Calculated properties

When chlorine incorporated on the selenium sublattice in Pb3S2Se (I4/mmm) (1 in 5) is calculated with DFT-r2SCAN, the lattice constant a is 4.280 Å, the lattice constant c is 18.15 Å, the mean distance from the doped site to its 6 nearest neighbours is 3.131 Å and the change in volume per atom is 0.333 %.